amorphous SiO2 with 4.1 OH per nm², reaction O-H* + O-TiBr3* → (O)2TiBr2* + HBr (later ligand exchange; following O-H* + TiBr4 → O-TiBr3* + HBr; the grafted Ti is bonded to one O and one OH of the surface), 1.45 nm² cell
functional: r²SCAN+rVV10
remark: one patch of a glass that a learned potential made
d(H–Br) at the TS (bond formed): 1.85 Å
transition-state interatomic distance of the O–H bond broken in the reaction: 1.07 Å
transition-state interatomic distance of the Ti–Br bond broken in the reaction: 3.19 Å
lower bound on the magnitude of the imaginary frequency at the transition state: 60 cm-1